Computed values

r²SCAN+rVV10 run on amorphous HfO2-Ta2O5 (molar ratio 85.7:14.3) (remark: a learned potential made the glass) finished: mass density (ρ) = 9.245 g/cm³, Young's modulus E = 137 GPa, mean cation coordination number = 6.38, mean bond length ⟨d⟩ = 2.081 Å, formation energy = -3.54 eV/atom